Simulation summary

We ran r2SCAN on ZrW2O8 [P-31c] and found that its volumetric mass density is 5.53 g cm⁻³, its formation energy ΔEcp relative to the most competing phases is 49 meV atom⁻¹ and its E_coh is 6.69 eV per atom. In experiments on ZrW2O8 (cubic, P213), the density is 5210 kg/m³.
When Ni3MnO7 [P-1, #2] is calculated with r2SCAN, the volumetric mass density is 5.76 g cm⁻³, the formation energy ΔEcp relative to the most competing phases is 69 meV atom⁻¹, the E_coh is 4.58 eV per atom and the density of states at the Fermi energy is 0.21 per eV per atom.
We ran r2SCAN on TiNb2C3 [I41/amd, #141] and found that its volumetric mass density is 6.85 g cm⁻³, its formation energy ΔEcp relative to the most competing phases is -2 meV atom⁻¹, its E_coh is 7.51 eV per atom and its density of states at the Fermi energy is 0.30 per eV per atom.
We ran r2SCAN on PaOs2 [P63/mmc, #194] and found that its volumetric mass density is 18.91 g cm⁻³, its formation energy ΔEcp relative to the most competing phases is 12 meV atom⁻¹, its E_coh is 7.86 eV per atom and its density of states at the Fermi energy is 0.72 per eV per atom.
When Ti4N3 [Cmmm, #65] is calculated with r2SCAN, the volumetric mass density is 5.13 g cm⁻³, the formation energy ΔEcp relative to the most competing phases is 12 meV atom⁻¹ and the density of states at the Fermi energy is 0.52 per eV per atom.
We ran r2SCAN on Cs3CdGaO4 [P212121, #19] and found that its volumetric mass density is 5.30 g cm⁻³, its formation energy ΔEcp relative to the most competing phases is -21 meV atom⁻¹ and its E_coh is 3.55 eV per atom.
When Ag3VSe4 [P-43m] is calculated with r2SCAN, the volumetric mass density is 4.89 g cm⁻³, the formation energy ΔEcp relative to the most competing phases is 6 meV atom⁻¹ and the E_coh is 3.31 eV per atom.
When Mg3BiN [Pm-3m] is calculated with r2SCAN, the volumetric mass density is 5.79 g cm⁻³, the formation energy ΔEcp relative to the most competing phases is -12 meV atom⁻¹ and the E_coh is 3.08 eV per atom.
We ran r2SCAN+U on Cs7Cu7O12(O2)2 [C2/m] and found that its volumetric mass density is 3.75 g cm⁻³ and its formation energy ΔEcp relative to the most competing phases is 57 meV atom⁻¹.
We ran r2SCAN on Au5Si3 [C2, #5] and found that its volumetric mass density is 11.83 g cm⁻³, its E_coh is 3.82 eV per atom and its density of states at the Fermi energy is 0.27 per eV per atom.
When calcium silicon nitride [Pna21, #33] is calculated with r2SCAN, the volumetric mass density is 3.22 g cm⁻³, the formation energy ΔEcp relative to the most competing phases is 21 meV atom⁻¹ and the E_coh is 5.51 eV per atom.
We ran r2SCAN+rVV10 on NaGaSb4 [Pnma, #62] and found that its volumetric mass density is 5.33 g cm⁻³, its formation energy ΔEcp relative to the most competing phases is 2 meV atom⁻¹ and its E_coh is 2.77 eV per atom.
When KBaYWO6 [F-43m, #216] is calculated with r2SCAN, the volumetric mass density is 6.25 g cm⁻³, the formation energy ΔEcp relative to the most competing phases is -5 meV atom⁻¹ and the E_coh is 6.20 eV per atom.
We ran r2SCAN on ordered Ta0.5Nb2.5Ga [P-4m2, #115] and found that its volumetric mass density is 9.48 g cm⁻³, its formation energy ΔEcp relative to the most competing phases is 66 meV atom⁻¹, its E_coh is 5.94 eV per atom and its density of states at the Fermi energy is 1.49 per eV per atom.
We ran r2SCAN on Ra2ZrSi2O8 [P-3, #147] and found that its volumetric mass density is 5.29 g cm⁻³, its formation energy ΔEcp relative to the most competing phases is 44 meV atom⁻¹ and its E_coh is 6.37 eV per atom.
When Mn2Co4GeSi [Amm2] is calculated with r2SCAN, the volumetric mass density is 8.22 g cm⁻³, the formation energy ΔEcp relative to the most competing phases is 61 meV atom⁻¹, the E_coh is 4.54 eV per atom and the density of states at the Fermi energy is 0.31 per eV per atom.